Simulation summary

According to DFT-PBEsol, BiRuO3 [R3c] (+1.5% biaxial strain in the (0001) plane) has a strain normal to the (0001) plane of -1.537 %.
According to DFT-PBEsol, trigonal ordered CdSe₀.₅Te₀.₅ [P3m1] ((0001) plane strained biaxially by +1.5%) has a strain normal to the (0001) plane of -1.260 %.
According to DFT-PBEsol, rhombohedral ordered Sc₀.₅In₀.₅N [R-3m] ((0001) plane strained biaxially by -2.4%) has a strain normal to the (0001) plane of 1.386 %.
At the DFT (LDA) level, delafossite PdCoO₂ [R-3m] ((0001) plane strained biaxially by +2%) shows a strain normal to the (0001) plane of -1.120 %.
According to PBE+D3(BJ), trigonal WMoS₂Te₂ [P3m1] ((0001) plane strained biaxially by -2%) has a strain normal to the (0001) plane of 0.763 %.
According to PBE+D3(BJ), SnPt2S6 [P-3m1] (-2% biaxial strain in the (0001) plane) has a strain normal to the (0001) plane of 3.106 %.
According to DFT (LDA), In3P2As [P3m1] (-2% biaxial strain in the (0001) plane) has a strain normal to the (0001) plane of 1.181 %.
At the rev-vdW-DF2 level, trigonal Ge₂SbAsTe₅ [P3m1] ((0001) plane strained biaxially by -0.75%) shows a strain normal to the (0001) plane of 0.757 %.
According to DFT-PBEsol, rhombohedral CdInAlO₄ [R3m] ((0001) plane strained biaxially by -0.75%) has a strain normal to the (0001) plane of 0.653 %.
According to DFT-r2SCAN, η-Hf₃N₂ ((0001) plane strained biaxially by -1%) has a strain normal to the (0001) plane of 0.614 %.
At the DFT-PBE level, 4H-ZnS [P63mc] (-4.5% biaxial strain in the (0001) plane) shows a strain normal to the (0001) plane of 2.766 %.
At the DFT-PBEsol level, rhombohedral GaSbP₆ [R3m] ((0001) plane strained biaxially by +2%) shows a strain normal to the (0001) plane of -2.267 %.
At the PBE+D3(BJ) level, trigonal NbS₂ [P-3m1] ((0001) plane strained biaxially by +3%) shows a strain normal to the (0001) plane of -1.168 %.
At the DFT-r2SCAN level, rhombohedral YTaAg₂Cu₈ [R3m] ((0001) plane strained biaxially by +1%) shows a strain normal to the (0001) plane of -0.786 %.
According to DFT-PBE, rhombohedral ordered Si₀.₅Ge₀.₃Sn₀.₂ [R3m] ((0001) plane strained biaxially by +0.75%) has a strain normal to the (0001) plane of -0.319 %.
At the DFT-PBE level, rhombohedral Pb₄SSe₂Te [R3m] ((0001) plane strained biaxially by -0.5%) shows a strain normal to the (0001) plane of 0.505 %.